Ca3MgNi8 [R3m] by r2SCAN + SOC → magnetocrystalline anisotropy constant 0.063 MJ/m³, E_MAE 0.0085 meV per magnetic atom, spin magnetization 0.12 T
tetragonal Au4InSnSb2 [#139] by r2SCAN → orbital-resolved DOS at E_F for Au 5d (eV⁻¹ per Au atom) 0.096, orbital-resolved DOS at E_F for In 5s (eV⁻¹ per In atom) 0.13, orbital-resolved DOS at E_F for In 5p (eV⁻¹ per In atom) 0.30, orbital-resolved DOS at E_F for Sn 5s (eV⁻¹ per Sn atom) 0.052, orbital-resolved DOS at E_F for Sn 5p (eV⁻¹ per Sn atom) 0.64, orbital-resolved DOS at E_F for Sb 5s (eV⁻¹ per Sb atom) 0.043